Simulation summary

H-adsorbed Pt(111) (θ = 5.0 H/nm², initially adsorbate-free surface), removal of one surface atom as PtH(g), 0.80 nm^2 surface supercell
functional: rev-vdW-DF2//r2SCAN+rVV10
remark: not checked against measurements; an upper bound; r2SCAN+rVV10's magnetism here may be an artefact
removal energy of the most easily removed site found, with surface species providing any ligands: 6.00 eV

monolayer MoS2 with 2.9 × 10¹⁴ cm⁻² of adsorbed hydrogen, removal of one surface atom as H2S(g), 1.40 nm^2 surface supercell
functional: RPBE//r2SCAN+rVV10
remark: not checked against measurements; an upper bound
removal energy of the most easily removed site found, with surface species providing any ligands: -3.15 eV

Cl-adsorbed Ni(111) (θ = 9.6 Cl/nm², initially adsorbate-free surface), removal of one surface atom as NiCl2(g), 0.62 nm^2 surface supercell
functional: r2SCAN+rVV10
remark: not checked against measurements; an upper bound; its electronic state is in doubt
removal energy of the most easily removed site found, with surface species providing any ligands: 1.97 eV

Cl-covered TiN(100) at a coverage of 2.8 Cl atoms/nm², starting from the clean surface, removal of one surface atom as TiCl(g), 0.71 nm^2 surface supercell
functional: rev-vdW-DF2//r2SCAN+rVV10
remark: not checked against measurements; an upper bound
removal energy of the most easily removed site found, with surface species providing any ligands: 8.03 eV

Br-adsorbed Al(110) (θ = 2.2 Br/nm², initially adsorbate-free surface), removal of one surface atom as AlBr(g), 0.90 nm^2 surface supercell
functional: RPBE//r2SCAN+rVV10
remark: not checked against measurements; an upper bound
removal energy of the most easily removed site found, with surface species providing any ligands: 1.71 eV

Si0.5Ge0.5(100) 2×1 with a single H bonded to each dimer atom, removal of one surface atom as SiH(g), 1.23 nm^2 surface supercell
functional: r2SCAN+rVV10
remark: not checked against measurements; an upper bound; one random arrangement of the alloy
removal energy of the most easily removed site found, with surface species providing any ligands: 6.34 eV

initially bare GaAs(110), after adsorbing 2.2 HF per nm², removal of one surface atom as AsF3(g), 1.35 nm² cell
functional: rev-vdW-DF2//r2SCAN+rVV10
remark: not checked against measurements; an upper bound
removal energy of the most easily removed site found, with surface species providing any ligands: 3.97 eV

initially bare Ge(100), with buckled dimers (p(2×2)), after adsorbing 6.3 Cl per nm², removal of one surface atom as GeCl(g), 1.28 nm² cell
functional: rev-vdW-DF2//r2SCAN+rVV10
remark: not checked against measurements; an upper bound
removal energy of the most easily removed site found, with surface species providing any ligands: 3.93 eV